* Cu (space group Fm-3m), Ta-S complex formed by replacing two Cu atoms with one Ta and one S, 4.56 Å pair in a 108-site cell, parent sites 4.37 Å apart, 2 host atoms common to both first shells: r2SCAN (remark: this method missed its lab check on indium's pairs in Cu and Ag; the interaction reaches far, so further shells and periodic images may matter) pair binding energy (positive when binding is favorable) 0.058 eV
* Al (space group Fm-3m), Mn_Al + N_i defect complex, separated by 4.33 Å, 1 host atom adjacent to both, 4 Al around N, 108-site supercell: PBEsol on rescaled r2SCAN geometries (remark: not checked against measurements; may not be converged with the k-mesh) pair binding energy (positive when binding is favorable) 0.067 eV
* Ru (space group P63/mmc), Cu_Ru + N_i defect complex, separated by 4.46 Å, 1 host atom adjacent to both, 6 Ru around N, 96-site supercell: RPBE on rescaled r2SCAN geometries (remark: not checked against measurements; may not be converged with the k-mesh) pair binding energy (positive when binding is favorable) 0.029 eV
* Mo (space group Im-3m), Cl-Cl pair (Cl on Mo's site), 108-site supercell, 3.01 Å apart, on lattice sites 3.15 Å apart, sharing no host neighbours: RPBE on rescaled r2SCAN geometries (remark: the same calculation in r2SCAN missed its lab check on indium's pairs in Cu and Ag) pair binding energy (positive when binding is favorable) 0.769 eV